Computed values

## W3Te5S [Cm]
LAK results
remark: doubtful: it includes the strain energy of another functional's geometry
energy of mixing from WS2 and WTe2 in the R3m structure: 16.16 meV/atom